Computed values

crystal & symmetry & theory & remark & m$_e$* [m0] \\
\hline
ordered Cd$_{0.25}$Mg$_{0.75}$Se$_{0.5}$S$_{0.25}$Te$_{0.25}$ & Cm, #8 & vdW-DF3-opt1 & - & 0.18 \\
Sr$_2$NaO$_6$I & R$\bar{3}$, #148 & LDA & - & 0.62 \\
K4SiCN4 & C2/m & HSE06 & - & 0.62 \\
ordered Rb$_{0.75}$K$_{0.25}$CuO & Imm2, #44 & HSE12s & doubtful & 1.10 \\
InPtHfLi & F$\bar{4}$3m, #216 & PBEsol & - & 1.28 \\
ordered Cs$_{1.5}$K$_{0.5}$S & P$\bar{4}$m2, #115 & r2SCAN-L & - & 0.38 \\
BiRuSe & P2$_1$/c, #14 & PBEsol & - & 0.40 \\
AlCd$_2$PN$_4$ & Pmn2$_1$, #31 & MGGAC & - & 0.30 \\